orthorhombic CrMoO4 in Cmm2, #35, uniaxially strained by +2% along [100], zero transverse strain | MACE-MPA-0 (machine-learned potential) (remark: doubtful: it relaxed to a cell whose proportions differ from the given one's by over 8%) | energy relative to the unstrained cell: 6.198 meV/atom | uniaxial stress, positive in tension: 8.708 GPa
monoclinic NbAsP in Cm, #8, uniaxially strained by -2.25% along [010], zero transverse strain | SevenNet-0 (machine-learned potential) | energy relative to the unstrained cell: 3.482 meV/atom | uniaxial stress, positive in tension: -2.840 GPa
orthorhombic Co2Fe2Mn in Fmmm, #69, +2.25% equibiaxial strain in (001) | MACE-MPA-0 (machine-learned potential) (remark: doubtful: it relaxed to a cell whose proportions differ from the given one's by over 8%) | energy relative to the unstrained cell: 8.036 meV/atom | mean in-plane stress, positive in tension: 4.797 GPa
Mg5Hg3S4Se4 in R3m, +1.5% biaxial strain in the (0001) plane | PBE | energy relative to the unstrained cell: 3.061 meV/atom | mean in-plane stress, positive in tension: 1.252 GPa
rhombohedral Zn4MgO5 in R3m, #160, -2% equibiaxial strain in (10-10) | rigid-ion Morse (force field) | energy relative to the unstrained cell: 5.058 meV/atom | mean in-plane stress, positive in tension: -3.424 GPa
orthorhombic TaSr2ScO6 in Pmm2, #25, [100] axis strained uniaxially by +1.5% | PBE | energy relative to the unstrained cell: 2.567 meV/atom | uniaxial stress, positive in tension: 4.099 GPa
rhombohedral TiSiC2 in R3m, #160, +1.5% equibiaxial strain in (0001) | PBEsol | energy relative to the unstrained cell: 6.301 meV/atom | mean in-plane stress, positive in tension: 5.729 GPa
rhombohedral AlGaInScO6 in R3, #146, +1.5% equibiaxial strain in (0001) | PBEsol | energy relative to the unstrained cell: 5.496 meV/atom | mean in-plane stress, positive in tension: 5.814 GPa
orthorhombic HgCd2Te3 in C222, #21, +2% equibiaxial strain in (001) | Stillinger-Weber (force field) | energy relative to the unstrained cell: 4.721 meV/atom | mean in-plane stress, positive in tension: 1.099 GPa
monoclinic Mo6WTa in Pm, #6, (001) plane strained biaxially by +1%, remaining dimensions unchanged | EAM (force field) | energy relative to the unstrained cell: 5.843 meV/atom | mean in-plane stress, positive in tension: 5.725 GPa
orthorhombic Sn8CuAu in C222, #21, [010] axis strained uniaxially by +0.8% | vdW-DF-cx | energy relative to the unstrained cell: 0.225 meV/atom | uniaxial stress, positive in tension: 0.285 GPa
monoclinic GaAl2In2Y3N8 in Cm, #8, [100] axis strained uniaxially by -2.4% | r2SCAN | energy relative to the unstrained cell: 5.221 meV/atom | uniaxial stress, positive in tension: -6.161 GPa
monoclinic Zn3HgS3Te in Cm, #8, [001] axis strained uniaxially by +0.75% | r2SCAN | energy relative to the unstrained cell: 0.234 meV/atom | uniaxial stress, positive in tension: 0.431 GPa
Sc2AlN3 in C2/m, -4.5% uniaxial strain along [100], other dimensions held | PBEsol (remark: doubtful) | energy relative to the unstrained cell: 33.03 meV/atom
monoclinic Pb2CGe in Cm, #8, (100) plane strained biaxially by -3%, remaining dimensions unchanged | PET-MAD-S 1.6 (machine-learned potential) | energy relative to the unstrained cell: 16.73 meV/atom | mean in-plane stress, positive in tension: -3.929 GPa
monoclinic aluminum niobate, (100) plane strained biaxially by +4.5%, remaining dimensions unchanged | PET-OMAD-S (machine-learned potential) | energy relative to the unstrained cell: 55.24 meV/atom | mean in-plane stress, positive in tension: 14.76 GPa
CdZnSn2O6 in R3, +2.25% shear strain between [1-100] and [0001] | SevenNet-l3i5 (machine-learned potential) | energy relative to the unstrained cell: 0.418 meV/atom | shear stress: 0.467 GPa
double perovskite WCoBa2O6, -0.75% equibiaxial strain in (001) | PET-OMat-S (machine-learned potential) | energy relative to the unstrained cell: 0.661 meV/atom | mean in-plane stress, positive in tension: -1.002 GPa
gamma-CuTi, -1% equibiaxial strain in (100) | EAM (force field) | energy relative to the unstrained cell: 0.313 meV/atom | mean in-plane stress, positive in tension: -0.348 GPa
alpha-silicon nitride in P31c, #159, -0.75% equibiaxial strain in (0001) | GFN1-xTB (tight binding) | energy relative to the unstrained cell: 1.423 meV/atom | mean in-plane stress, positive in tension: -2.628 GPa
tetragonal neodymium antimonide (NdSb) in I4/mmm, #139, +1.5% shear, axes [100] and [001] | SevenNet-0 (machine-learned potential) | energy relative to the unstrained cell: 0.272 meV/atom | shear stress: 0.176 GPa
orthorhombic lead titanate (PbTiO3) in Amm2, #38, +2% equibiaxial strain in (001) | PBE | energy relative to the unstrained cell: 8.989 meV/atom | mean in-plane stress, positive in tension: 5.365 GPa
monoclinic Al4GaSb5 in Cm, #8, +1.2% equibiaxial strain in (100) | PET-OMat-S (machine-learned potential) | energy relative to the unstrained cell: 2.522 meV/atom | mean in-plane stress, positive in tension: 1.121 GPa
KRbAl2Ge2O8 in P3, +2% biaxial strain in the (0001) plane | PBEsol | energy relative to the unstrained cell: 3.575 meV/atom | mean in-plane stress, positive in tension: 1.977 GPa